Calculations on Pb₄CdS₅ (010) [Immm] (11.7 Å thin film) with DFT-r2SCAN yield a computed minimum direct energy gap of 1.569 eV.
Calculations on Li2PbO3 [C2/c] with HSEsol yield a computed minimum direct energy gap of 2.524 eV.